Calculated properties

We ran HSE06 on NiAs-type magnesium selenide (#194) and found that its theoretical least direct gap is 3.48 eV and its theoretical band gap with spin-orbit coupling is 3.22 eV. Experiment gives MgSe (zincblende, F-43m) a band gap of 4.0 eV. When Cs3Pd6Tl2Pb2Sn2 (#164) is calculated with r²SCAN+rVV10, the net moment is 0.00 μB per atom.